hydroxylated α-Al2O3(0001), with 15.3 bridging OH per nm², C atom (in a molecule with no bond to the surface; bonded to 2 H and 2 C) of intact adsorbed (2,4-dimethylpentadienyl)(ethylcyclopentadienyl)ruthenium, coverage 0.73 per nm² by r2SCAN on r2SCAN+rVV10 geometries -> C Bader charge (ground state) 0.07 e, C Bader charge (core-hole state, incl. hole charge) -1.07 e, ΔN_Bader of the adsorbate (core-hole state minus ground state, overestimates charge transfer) 0.05